Simulation summary

With DFT-r2SCAN, we obtain for the (11-20) surface of Co2Ga3 (space group P-3m1) a surface formation energy of 1.4 J/m^2.

Calculations on the (10-11) facet of akimotoite (magnesium metasilicate) with DFT-r2SCAN yield a surface formation energy of 1.3 J/m^2.

With r2SCAN+rVV10, we obtain for the (110) facet of Cd$_{2}$OTe (space group I-42d) a surface formation energy of 0.6 J/m^2.

Calculations on the (10-13) facet of TaRu$_{3}$ (space group P-6m2) with DFT-r2SCAN yield a surface formation energy of 2.8 J/m^2.

With DFT-r2SCAN, we obtain for the (111) facet of CaY$_{2}$O$_{4}$ (space group Fd-3m) a surface formation energy of 1.6 J/m^2.

With r2SCAN+rVV10, we obtain for the (001) facet of BaSiSe$_{3}$ (space group C2/m) a surface formation energy of 0.3 J/m^2.

With r2SCAN+U, we obtain for the (101) surface of LiNiPO4 (space group Pnma) a surface formation energy of 0.9 J/m^2.

Calculations on the (101) facet of AgFe$_{2}$AlTe$_{4}$ (space group I-42m) with r2SCAN+rVV10 yield a surface formation energy of 0.5 J/m^2.

Calculations on the (213) facet of AgFe$_{2}$InTe$_{4}$ (space group I-42m) with r2SCAN+rVV10 yield a surface formation energy of 0.5 J/m^2.

With DFT-r2SCAN, we obtain for the (210) surface of AgAl5S8 (space group F-43m) a surface formation energy of 0.5 J/m^2.

Calculations on the (210) facet of Sc$_{2}$Au (space group Pnma) with DFT-r2SCAN yield a surface formation energy of 1.5 J/m^2.

Calculations on the (001) surface of Gd2CoAl4Sn2 (space group I4/mmm) with DFT-r2SCAN yield a surface formation energy of 0.8 J/m^2.

With DFT-r2SCAN, we obtain for the (010) surface of Co2Si3 (space group Pcca) (no spin) a surface formation energy of 1.4 J/m^2.

With DFT-r2SCAN, we obtain for the (30-31) facet of PrFeCo$_{4}$ (space group P-6m2) a surface formation energy of 1.9 J/m^2.

Calculations on the (110) facet of SrLaFeO$_{4}$ (space group I4mm) with r2SCAN+U (remark: may be polar) yield a surface formation energy of 1.9 J/m^2.

With DFT-r2SCAN, we obtain for the (100) surface of Tl2LaBr5 (space group Pnma) a surface formation energy of 0.2 J/m^2.